(101) surface of α-cristobalite SiO$_{2}$ with a single-silanol density of 4.9 nm⁻², etch step (*O)3Si(CH3) + HF(g) → (*O)3SiF + CH4(g) (HF replacing CH3), 1.63 nm² cell / HSE06-D3(BJ)//r²SCAN+rVV10 (remark: not checked against measurements) / energy change on adsorption of the intact reactant (negative if bound) -0.59 eV / ΔE (separated reactants → separated products) -1.28 eV / reaction energy ΔE at the most favourable site found (isolated reactants to isolated products) -1.37 eV / reaction energy before product desorption (relative to isolated reactants) -1.37 eV / desorption energy E$_{des}$ of the volatile product 0.09 eV
otherwise H-terminated Si(001)-(2×1) with nonrebonded SB steps, reaction SiHCl3(g) → SiCl3* + H* (dissociative adsorption) at two neighbouring atoms of a step's edge (bare Si and bare Si), 4.73 nm² cell / rev-vdW-DF2//r²SCAN+rVV10 (remark: not checked against measurements) / energy of adsorption before reaction, with negative values for bound states -0.38 eV / E(product) − E(separated reactants) -2.22 eV